Simulation summary

α-cristobalite SiO2(101) with 4.9 single silanols per nm², reaction O-MoCl4* + BEt3 → O-MoEtCl3* + BEt2Cl (ligand swap with a co-reactant; following O-H* + MoCl5 → O-MoCl4* + HCl; the grafted Mo is bonded to one O of the surface), 1.63 nm² cell / HSE06-D3(BJ)//r2SCAN+rVV10 (remark: not checked against measurements) / activation barrier (from the adsorbed state) 0.80 eV / transition-state energy (relative to the separated reactants) 0.36 eV / reverse barrier (from the adsorbed products) 0.74 eV / overall barrier (largest rise from any state to a later one, desorption included) 0.80 eV
otherwise H-saturated Ge(001)(2×1), reaction C2H4(g) → C2H4* (addition to dangling bonds; one C atom bonds to each site) at the two atoms of one dimer (bare Ge and bare Ge), lateral cell area of 2.56 nm² / rev-vdW-DF2//r2SCAN+rVV10 (remark: r2SCAN+rVV10 missed its lab check on barriers) / activation barrier (from the adsorbed state) 0.29 eV / transition-state energy (relative to the separated reactants) -0.28 eV / reverse barrier 0.87 eV
Si0.5Ge0.5(100)-(2×1), with one H on each dimer atom, etch step F2(g) → F (on a further Si) + F (on the site's own Si and its neighbour Ge), with the surface's Si-Ge (the named bond) parted (the first reaction of F2 near the Si-Ge dimer bond of (*Ge)(*GeH)(*Si)SiH), at a site where one Si atom starts bonded to H at 1.49, Si at 2.36, Ge at 2.40, Ge at 2.45 Å, 1.22 nm² cell / r2SCAN+rVV10 (remark: this method missed its lab check on barriers; another bond may react more easily; no saddle was found; one random arrangement of the alloy) / activation barrier (from the start of the path) 0.00 eV
fluorinated monoclinic ZrO2(-111), with 18.0 F per nm², ligand transfer F* + AlCl3 → Cl* + AlFCl2, which hands Cl to a top Zr atom (originally bonded to 5 F and 3 O), 1.33 nm² cell / HSE06-D3(BJ)//r2SCAN+rVV10 (remark: r2SCAN+rVV10 missed its lab check on barriers; a higher saddle may lie on the way; the starting site has a lower form; the surface is metastable, as it has a lower form) / activation barrier (from the adsorbed state) 0.78 eV / transition-state energy (relative to the separated reactants) -0.78 eV / reverse barrier (from the adsorbed products) 0.01 eV / overall barrier (largest rise from any state to a later one, desorption included) 1.68 eV
MgCl2(10-14), ligand transfer Cl* + HCOOH → HCOO* + HCl, which hands HCOO to a top Mg atom (originally bonded to 5 Cl), A = 1.56 nm² per surface cell / r2SCAN+rVV10 (remark: this method missed its lab check on barriers; a lower path may exist) / activation barrier (from the adsorbed state) 0.74 eV / transition-state energy (relative to the separated reactants) -0.35 eV / reverse barrier (from the adsorbed products) 0.03 eV / overall barrier (largest rise from any state to a later one, desorption included) 1.09 eV
OH-covered Cu2O(100) (5.6 bridging OH per nm²), a model for native Cu oxide, reaction C4H12NOSi* + H2 → C4H13NOSi + H* at a full inhibitor layer of bis(dimethylamino)dimethylsilane (bound by SiMe2(NMe2)2 + H* → SiC4H12N* + C2H7N; 1.4 per nm²), slab cell with a surface area of 1.43 nm² / rev-vdW-DF2//r2SCAN+rVV10 (remark: r2SCAN+rVV10 missed its lab check on layers' densities and losses) / activation barrier (from the adsorbed state) 0.92 eV / transition-state energy (relative to the separated reactants) 0.89 eV / reaction energy (from the separated reactants to the adsorbed products) 0.75 eV / reaction energy (from the separated reactants to the separated products) 0.79 eV / desorption energy of the gaseous product 0.04 eV
H-passivated Si(001)-2×1, reaction GeCl2(g) + H* → GeHCl2* (insertion in a surface bond) at a surface Si atom, lateral cell size 2.36 nm² / r2SCAN+rVV10 (remark: not checked against measurements) / activation barrier (from the adsorbed state) 1.14 eV / transition-state energy (relative to the separated reactants) 0.54 eV / reverse barrier 1.55 eV / overall barrier (largest rise from any state to a later one) 1.14 eV
amorphous Si3N4 surface with 4.3 NH2 nm⁻² and 4.3 NH nm⁻², reaction N-H* + Ta(NtBu)(NMe2)3 → N-Ta(NHtBu)(NMe2)3* (Ta(NtBu)(NMe2)3 = (tert-butylimido)tris(dimethylamido)tantalum), slab cell with a surface area of 1.16 nm² / r2SCAN+rVV10 (remark: this method missed its lab check on barriers; crowded by its periodic images; its edge-sharing tetrahedra may be unusually reactive; one patch of a glass that a learned potential made; the slab has a lower form) / activation barrier (from the adsorbed state) 0.70 eV
a-HfO2 (6.7 OH/nm²), reaction O-H* + Hf(OtBu)4 → O-Hf(OtBu)3* + tBuOH (Hf(OtBu)4 = tetrakis(tert-butoxo)hafnium) at a full inhibitor layer of butylphosphonic acid (bound by BuPO3H2 + OH* → PC4H10O3* + H2O; 3.3 per nm²), less one molecule per cell,, slab cell with a surface area of 1.19 nm² / ωB97M-V//r2SCAN+rVV10 (remark: not checked against measurements; a surface atom is drawn up, over an unknown barrier; an unconfirmed saddle; crowded by its periodic images; one patch of a glass that a learned potential made) / activation barrier (from the adsorbed state) 1.06 eV
wurtzite CoO(0001) with 5.7 bridging OH per nm² (a model of cobalt's native oxide), reaction C5H7O2* + H2 → Hacac + H* at a full inhibitor layer of acetylacetone (enol) (bound by Hacac + OH* → C5H7O2* + H2O; 2.8 per nm²), 1.40 nm² cell / HSE06-D3(BJ)//r2SCAN+rVV10 (remark: r2SCAN+rVV10 missed its lab check on layers' densities and losses; a higher saddle may lie on the way) / activation barrier (from the adsorbed state) 1.32 eV / transition-state energy (relative to the separated reactants) 1.22 eV
H-covered Si(001)-2×1, with one C atom just under the site, reaction Ge2H6(g) + H* → GeH3* + GeH4(g) (exchange with a surface group; the molecule's Ge atom gives one of its own H atoms to the leaving group, and takes the surface's) at a surface Si atom, 2.36 nm² cell / HSE06-D3(BJ)//r2SCAN+rVV10 (remark: not checked against measurements) / activation barrier (from the adsorbed state) 1.66 eV / transition-state energy (relative to the separated reactants) 1.14 eV / reverse barrier (from the adsorbed products) 1.60 eV / overall barrier (largest rise from any state to a later one, desorption included) 1.66 eV
bare (10-10)-oriented wurtzite ZnO substrate, reaction MoO2Cl* → MoO2* + Cl* (further dissociation; following MoO2Cl2 → MoO2Cl* + Cl*; the grafted Mo is bonded to two O of the surface), lateral cell area of 1.34 nm² / RPBE//r2SCAN+rVV10 (remark: not checked against measurements) / activation barrier 0.14 eV / reverse barrier 0.32 eV
bare Ru(0001), etch step HBr(g) → Br (on 3 Ru) + H (on 3 Ru) (HBr breaking its H-Br bond), 1.01 nm² cell / r2SCAN+rVV10 (remark: not checked against measurements; no saddle was found) / activation barrier (from the start of the path) 0.00 eV
clean (0001) facet of Co, reaction Ru(EtCp)2 → C14H17Ru* + H* (by C-H scission; Ru(EtCp)2 = bis(ethylcyclopentadienyl)ruthenium), slab cell with a surface area of 0.84 nm² / optB88-vdW//r2SCAN+rVV10 (remark: r2SCAN+rVV10 missed its lab check on barriers; a lower, reacted state exists; crowded by its periodic images; the saddle may be that of another motion) / activation barrier (from the adsorbed state) 0.69 eV
hydroxylated α-Al2O3(0001) with 15.3 bridging OH/nm², reaction O-H* + O-Hf(OH)3* → (O)2Hf(OH)2* + H2O (condensation; following O-H* + HfCl4 → O-HfCl3* + HCl and then O-HfCl3* + H2O → O-HfCl2(OH)* + HCl and then O-HfCl2(OH)* + H2O → O-HfCl(OH)2* + HCl and then O-HfCl(OH)2* + H2O → O-Hf(OH)3* + HCl; the grafted Hf is bonded to one O and two OH of the surface), lateral cell area of 1.37 nm² / rev-vdW-DF2//r2SCAN+rVV10 (remark: not checked against measurements) / activation barrier 0.56 eV / reverse barrier (from the adsorbed products) 0.30 eV / overall barrier (largest rise from any state to a later one, desorption included) 1.56 eV
bare Cu(111), reaction C2F3O2* → CF3* + CO2 at a full inhibitor layer of CF3COOH (bound by CF3COOH → C2O2F3* + ½ H2; 6.1 per nm²), 1.48 nm² cell / RPBE//r2SCAN+rVV10 (remark: r2SCAN+rVV10 missed its lab check on layers' densities and losses; other bonds change too) / activation barrier 3.37 eV / reaction energy (to the separated products) 0.04 eV
hydrogenated amorphous silicon carbonitride (SiCN:H) with 39% H (modelled as Si36N22C28H54), reaction Si-CH3 + H2 → Si-H + CH4 of one molecule with one Si-CH3 bond, at the bond with the lowest transition state found / r2SCAN on r2SCAN+rVV10 geometries (remark: barely checked against measurements; the glass is a bond-switching model; probably about 0.2 eV too low, to judge by coupled cluster on molecules) / activation barrier (from the molecule's lowest state beside the bond) 2.66 eV
Hf2Si2O5N2 with an amorphous structure, reaction Si-O + H2O → Si-OH + H-O of one molecule with one Si-O bond, single reaction site chosen for low ETS and low E_product, 1.62 Å bond, first shell of attacked Si: 3 O and 1 N, of leaving O: 2 Si, θ(Si–O–Si) = 132° / r2SCAN on r2SCAN+rVV10 geometries (remark: barely checked against measurements; a learned potential made the glass; other bonds change too; probably about 0.2 eV too low, to judge by coupled cluster on molecules; the search is unsure in glasses with a metal; includes the molecule's move from another atom, where it may react more easily) / activation barrier (from the molecule's lowest state beside the bond) 1.72 eV
clean TiN(100), reaction triazole → C2H2N3* + H* (by N-H scission, with the H going to the surface's N; triazole = 1,2,4-triazole), slab cell with a surface area of 1.16 nm² / RPBE//r2SCAN+rVV10 (remark: r2SCAN+rVV10 missed its lab check on barriers; its electronic state is in doubt) / activation barrier (from the adsorbed state) 0.30 eV
AlN(10-10), with one F on each top Al and one H on each top N, etch step *AlF + *NH + HF(g) + HF(g) → *AlF-F + *NH-H + HF(g) (HF splitting its H-F bond over AlF and NH, with a second HF as the proton's relay), 0.93 nm² cell / RPBE//r2SCAN+rVV10 (remark: not checked against measurements) / activation barrier (from the adsorbed state) 2.39 eV / transition-state energy (relative to the separated reactants) 2.12 eV / reverse barrier (from the adsorbed products) 0.44 eV
clean GaN(10-10), reaction N2H4(g) → NH2* + NH2* (dissociative adsorption; NH2 goes to the Ga atom and NH2 to the N atom) at two top atoms that surface each other across a trough (bare Ga and bare N), 1.32 nm² cell / rev-vdW-DF2//r2SCAN+rVV10 (remark: r2SCAN+rVV10 missed its lab check on barriers) / activation barrier (from the adsorbed state) 2.33 eV / transition-state energy (relative to the separated reactants) 0.32 eV / reverse barrier 1.88 eV
bare W(110), reaction SiMe3(OMe) → SiMe3* + OMe* (SiMe3(OMe) = methoxytrimethylsilane), 1.13 nm² cell / RPBE//r2SCAN+rVV10 (remark: r2SCAN+rVV10 missed its lab check on barriers) / activation barrier (from the adsorbed state) 0.82 eV / transition-state energy (relative to the separated reactants) 1.25 eV
amorphous MoO3 with 4.1 OH per nm² (a model of molybdenum's native oxide), carrying the product of Mo(CO)6 → Mo(CO)5* + CO, reaction Mo(CO)5* + H2 → Mo(CO)5(H2) (which leaves the surface), slab cell with a surface area of 1.46 nm² / optB88-vdW//r2SCAN+rVV10 (remark: not checked against measurements; from a constrained structure, not a true saddle; one patch of a glass that a learned potential made; the precursor's own reaction is doubtful) / activation barrier (from the adsorbed state) 0.68 eV / transition-state energy (relative to the separated reactants) 0.53 eV
otherwise clean 2×1 surface of fully strained Si0.75Ge0.25(001) on Si, in-plane strain −1.0%, reaction Cl* + H* → HCl(g) (recombinative desorption) at neighbouring atoms of two dimers in one row (Si-Cl and Ge-H), lateral cell area of 2.36 nm² / r2SCAN+rVV10 (remark: this method missed its lab check on barriers; no saddle was found; one random arrangement of the alloy) / activation barrier 2.19 eV
clean Si(001)-2x1, one subsurface Sb just under the site, reaction PH3(g) → PH2* + H* (dissociative adsorption) at the two atoms of one dimer (bare Si and bare Si), lateral cell area of 2.36 nm² / r2SCAN+rVV10 (remark: this method missed its lab check on barriers) / activation barrier (from the adsorbed state) 0.77 eV / transition-state energy (relative to the separated reactants) -0.55 eV / reverse barrier 1.67 eV